First-principles data

Within r2SCAN, a (110)-oriented surface of TiNbWAl in #99 (6.9 Å thick film) is found to have a vacuum work function of 4.67 eV.
A substitutional iron impurity at the manganese site (FeMn) in W2MnB2 in #127 (substitution level 1/6) was studied in r2SCAN (remark: not the ground state), where its lattice parameter a equals 5.793 angstrom, its c-axis lattice parameter equals 3.153 angstrom, its ⟨d⟩ from the doped site to its 4 NNs equals 2.344 angstrom and its lattice volume change on a per-atom basis equals -0.438 %.
Within HSE06, a (10-10)-oriented surface of ZrPtSi in #186 (7.3 Å thick film) is found to have a calculated band gap Eg of 0.00 eV.
Within rev-vdW-DF2, a (010)-oriented surface of VCr5 in #65 (6.0 Å thick film) is found to have an electronic DOS in a window of about ±0.2 eV centered on the Fermi energy of 1.288 states/eV per atom.
A (010)-oriented surface of ordered Cd0.75Hg0.25Se0.25Te0.75 in #8 (9.1 Å thick film) was studied in r2SCAN, where its γ_surf equals 0.23 J/m².
Within HSE06, a (010)-oriented surface of MgPb3S3Se in #8 (8.2 Å thick film) is found to have a calculated Eg (direct) of 2.266 eV.
Within PBEsol+U, americium dioxide in #225 (remark: doubtful) is found to have an electronic DOS in a window of about ±0.4 eV centered on the Fermi energy of 0.534 states/eV per atom and a degree of spin polarisation around EF of 99.99 %.
Within r2SCAN, a substitutional gold impurity at the silicon site (AuSi) in zinc silicate-II (substitution level 1/4) (remark: doubtful) is found to have a ⟨d⟩ from the doped site to its 4 NNs of 2.016 angstrom.
A (110) film of PtZnIn (about 11 Å thick) was studied in LDA, where its vacuum work function equals 4.38 eV.
A substitutional tungsten impurity at the niobium site (WNb) in L21 NbRu2Al (substitution level 1/8) was studied in r2SCAN, where its ΔE_sub equals 1.33 eV.
A (010)-oriented surface of In5NP3As in #8 (8.1 Å thick film) was studied in HISS, where its calculated Eg (direct) equals 2.002 eV.
A substitutional fluorine impurity at the oxygen site (FO) (site 4 of 5) in Li2UMo2O10 in #2 (dopant: F, 10%) was studied in r²SCAN50 (remark: doubtful), where its calculated largest gap near EF equals 4.644 eV.